Computed values

BSE on r²SCAN predicts that (NO)(PF6) (space group R3) has a linear dichroism in O K-edge XAS of 15.82 Mb and a Bethe-Salpeter exciton binding energy Eb of the first O 1s absorption peak of 8.6 eV.
BSE on r²SCAN gives (OF₂)(CF₄) (space group Cmm2) a linear dichroism in O K-edge XAS of 24.48 Mb and a Bethe-Salpeter exciton binding energy Eb of the first O 1s absorption peak of 10.1 eV.